DFT results

monoclinic TaMoS$_4$ [Cm], -0.75% biaxial strain parallel to (100) by PBE+D3(BJ) => longest Mo bond length in the first coordination shell 2.416 angstrom, lattice strain Δd/d$_0$ of the (100) planes 0.234 %
Nb2Mo3 [C2/m], +1% uniaxial strain along [100] by DFT-r2SCAN => longest Mo bond length in the first coordination shell 2.811 angstrom, mean strain normal to the load axis -0.354 %
orthorhombic W$_4$Mo$_3$ [Fmm2], -1.5% biaxial strain parallel to (001) by DFT-PBEsol => longest Mo bond length in the first coordination shell 2.735 angstrom, lattice strain Δd/d$_0$ of the (001) planes 1.340 %
orthorhombic ordered TaW0.5Mo0.5P2 [Pmm2], -0.5% uniaxial strain parallel to [100] by DFT-r2SCAN => longest Mo bond length in the first coordination shell 2.466 angstrom, mean strain normal to the load axis 0.133 %
orthorhombic Nb$_3$Mo$_2$CN$_4$ [Amm2], -0.75% biaxial strain parallel to (001) by DFT-PBE => longest Mo bond length in the first coordination shell 2.206 angstrom, lattice strain Δd/d$_0$ of the (001) planes 0.413 %
monoclinic ReMoN$_2$O$_2$ [Pc], at 4 gigapascals by DFT-PBE => longest Mo bond length in the first coordination shell 2.137 angstrom, ΔV/V$_0$ -1.450 %
MoW2O9 [Cmmm] by DFT-r2SCAN => longest Mo bond length in the first coordination shell 1.898 angstrom
orthorhombic ReMo3S8 [Pmm2], +0.5% uniaxial strain parallel to [001] by PBE+D3(BJ) => longest Mo bond length in the first coordination shell 2.443 angstrom, mean strain normal to the load axis -0.087 %
monoclinic W$_3$Mo$_2$ [C2/m], +2% biaxial strain parallel to (010) by DFT-PBE => longest Mo bond length in the first coordination shell 2.809 angstrom, lattice strain Δd/d$_0$ of the (010) planes -1.697 %
monoclinic W$_2$MoSi$_6$ [C2/m], +1.5% biaxial strain parallel to (001) by DFT-PBEsol => longest Mo bond length in the first coordination shell 2.656 angstrom, lattice strain Δd/d$_0$ of the (001) planes -0.688 %
orthorhombic MoWO$_6$ [Amm2], +1.6% biaxial strain parallel to (001) by DFT-PBEsol => longest Mo bond length in the first coordination shell 1.908 angstrom, lattice strain Δd/d$_0$ of the (001) planes -1.485 %
monoclinic Ti$_4$CrMoN$_6$ [C2/m], uniaxially strained by +1.2% along [100] by DFT-PBEsol => longest Mo bond length in the first coordination shell 2.183 angstrom, mean strain normal to the load axis -0.342 %